{"compound": "amorphous mixed oxide of indium, gallium and zinc in the atomic proportions 2:1:2", "system": "Zn atom (bonded to 4 O; 2.53 Å from the defect) at interstitial H (charge +1; as a hydroxyl; nearest metals Zn at 2.5 Å, In at 2.6 Å, In at 2.7 Å, Zn at 2.9 Å and In at 3.1 Å)", "method": "r2SCAN", "remark": "not checked against measurements; a learned potential made the glass; without the cell's charged background, about 0.2 eV higher per unit of positive charge; with the core hole its sign may differ", "initial-state Zn 1s core-level binding energy shift relative to the Zn average in the defect-free film [eV]": -0.22, "initial-state ΔBE(Zn 1s) vs. the same atom without the defect [eV]": 0.05}